First-principles data

crystal  space group  method  bulk modulus B [GPa]
Ge3SiO8  P3221  r2SCAN  43
CaLaCoNbO6  Pc  r²SCAN+U  158
Y3VO6  R-3  r²SCAN+U+rVV10  161
ScHfSb  P4/nmm  r2SCAN  94
Hf-Co-Ga compound Hf3Co8Ga  R3m  r2SCAN  178
CdAlSbS  Pmn21  r2SCAN  55
Rb2PdF6 (rubidium palladium fluoride)  Fm-3m  r²SCAN+rVV10  24
Ca2ScPt7P3  I-4m2  r2SCAN  162